Calculated properties

## WSTe [P6̄m2]
PBE+D3(BJ) results
unit-cell parameter a: 3.308 Å
cell length c: 12.94 Å
ρ: 9.304 g/cm3
mean nearest-neighbour distance: 2.569 Å
shortest center-to-vertex distance in the S coordination polyhedron: 2.443 Å
distance from sulfur to the furthest atom in its first coordination sphere: 2.443 Å